Calculated properties

the gas-phase reaction CH3CH2NCH2 → CH2NCH2 + CH3
functional: r²SCAN+rVV10//PBE0-D3(BJ)
remark: not checked against measurements
reaction enthalpy at 298 K: 283.4 kJ/mol

gas-phase protolysis WH2Cp2 + CH3CH(CH3)OH → WH(CH3CH(CH3)O)Cp2 + H2
functional: ωB97M-V//ωB97X-D3(BJ)
remark: this method missed its lab check on transition metals' reaction enthalpies
reaction enthalpy at 298 K: 14.9 kJ/mol
Gibbs energy of reaction at 100 °C and 1 bar: 39.1 kJ/mol
Gibbs energy of reaction at 200 °C and 1 bar: 45.8 kJ/mol
Gibbs energy of reaction at 300 °C and 1 bar: 52.2 kJ/mol
Gibbs energy of reaction at 400 °C and 1 bar: 58.5 kJ/mol

gas-phase abstraction W((CH3)3CN)2(N(CH3)2)2 + CH3 → W(CH3C(CH2)(CH3)N)((CH3)3CN)(N(CH3)2)2 + CH4
functional: PBE0-D3(BJ)//ωB97X-D3(BJ)
remark: the same calculation in ωB97M-V missed its lab check on transition metals' reaction enthalpies
reaction enthalpy at 298 K: -11.4 kJ/mol

exchange reaction IrCl3(g) + AlI3(g) → IrCl2I(g) + AlClI2(g)
functional: CCSD(T)//ωB97X-D3(BJ)
remark: not checked against measurements; strong spin-orbit coupling is left out
reaction enthalpy at 298 K: -69.8 kJ/mol

oxidative addition IrH(PF3)3(g) + HCl(g) → IrH2Cl(PF3)3(g)
functional: PW6B95-D3(BJ)//ωB97X-D3(BJ)
remark: the same calculation in ωB97M-V missed its lab check on transition metals' reaction enthalpies
reaction enthalpy at 298 K: -101.9 kJ/mol

exchange reaction Hf(CH3)2Cl2(g) + Al(CH3)3(g) → Hf(CH3)3Cl(g) + Al(CH3)2Cl(g)
functional: PBE0-D3(BJ)//ωB97X-D3(BJ)
remark: not checked against measurements
reaction enthalpy at 298 K: 35.4 kJ/mol

the gas-phase silylation RuCl4 + Si2Cl6 → Ru(SiCl3)Cl3 + SiCl4
functional: r²SCAN-D4//ωB97X-D3(BJ)
remark: not checked against measurements; a ground state's spin is unsure
reaction enthalpy at 298 K: -129.5 kJ/mol

gas-phase reaction between MoI4 and CH3 yielding MoI3 and CH3I by abstraction
functional: PW6B95-D3(BJ)//ωB97X-D3(BJ)
remark: the same calculation in ωB97M-V missed its lab check on transition metals' reaction enthalpies
reaction enthalpy at 298 K: -7.2 kJ/mol

exchange reaction NbHF4(g) + SiH4(g) → NbH2F3(g) + SiH3F(g)
functional: ωB97M-V//ωB97X-D3(BJ)
remark: not checked against measurements
reaction enthalpy at 298 K: 48.8 kJ/mol
Gibbs energy of reaction at 100 °C and 1 bar: 43.6 kJ/mol
Gibbs energy of reaction at 200 °C and 1 bar: 42.3 kJ/mol
Gibbs energy of reaction at 300 °C and 1 bar: 41.1 kJ/mol
Gibbs energy of reaction at 400 °C and 1 bar: 39.9 kJ/mol

homogeneous gas-phase protolytic reaction between Mo(OH)2F4 and H2O producing Mo(OH)3F3 and HF
functional: PBE0-D3(BJ)//ωB97X-D3(BJ)
remark: the same calculation in ωB97M-V missed its lab check on transition metals' reaction enthalpies
reaction enthalpy at 298 K: 16.5 kJ/mol

Br + AlH(CH3)2 → HBr + Al(CH3)2 (abstraction, gas phase)
functional: PW6B95-D3(BJ)//ωB97X-D3(BJ)
reaction enthalpy at 298 K: -11.5 kJ/mol

homogeneous gas-phase protolytic reaction between NbF5 and PH3 producing Nb(PH2)F4 and HF
functional: CCSD(T)//ωB97X-D3(BJ)
remark: the same calculation in ωB97M-V missed its lab check on transition metals' reaction enthalpies
reaction enthalpy at 298 K: 113.6 kJ/mol

gas-phase protolysis Ni(CH2CHCH2)Cp + CH3SH → Ni(CH2CHCH2)(CH3S) + CpH
functional: PBE0-D3(BJ)//ωB97X-D3(BJ)
remark: the same calculation in ωB97M-V missed its lab check on transition metals' reaction enthalpies
reaction enthalpy at 298 K: 75.1 kJ/mol

homogeneous gas-phase protolytic reaction between GaF3 and HBr producing GaBrF2 and HF
functional: CCSD(T)//ωB97X-D3(BJ)
reaction enthalpy at 298 K: -45.4 kJ/mol

homogeneous gas-phase protolytic reaction between GeCl4 and (CH3)2NNH2 producing GeCl3NHN(CH3)2 and HCl
functional: ωB97M-V//ωB97X-D3(BJ)
reaction enthalpy at 298 K: 29.0 kJ/mol
Gibbs energy of reaction at 100 °C and 1 bar: 33.6 kJ/mol
Gibbs energy of reaction at 200 °C and 1 bar: 35.4 kJ/mol
Gibbs energy of reaction at 300 °C and 1 bar: 37.2 kJ/mol
Gibbs energy of reaction at 400 °C and 1 bar: 38.9 kJ/mol

the gas-phase protolysis SiH2FI + HF → SiH2F2 + HI
functional: r²SCAN-D4//ωB97X-D3(BJ)
reaction enthalpy at 298 K: -71.8 kJ/mol